{"formula": "cotunnite-type cadmium(II) fluoride", "case": "(010) biaxial strain, ε = +1%", "xc": "HSE06", "length of lattice vector a [Å]": 5.906, "b lattice parameter [Å]": 3.599, "lattice parameter c [Å]": 7.122, "volumetric mass density [g cm⁻³]": 6.599, "nearest-neighbor distance averaged over all atoms [Å]": 2.312, "distance from fluorine to the closest atom in its first coordination shell [Å]": 2.310, "experimental value": "unstrained CdF2 (Fm-3m): density = 6.33 g/cm³ (298 K)"}
{"formula": "NbC", "sg": "P-6m2", "xc": "PBEsol", "C13 [GPa]": 144.1, "C33 [GPa]": 724.5, "C44 [GPa]": 46.52, "Poisson's ratio (Hill)": 0.334, "experimental value": "NbC (Fm-3m): Poisson's ratio = 0.22 (298 K)"}
{"formula": "C6H6Se4", "sg": "P21", "case": "at 1.5 GPa", "xc": "r2SCAN+D3(BJ)", "calculated minimum direct band gap [eV]": 0.838}
{"formula": "cubic PZO", "sg": "Pm-3m", "xc": "r2SCAN+rVV10", "conduction-band effective mass [m_e]": 0.28}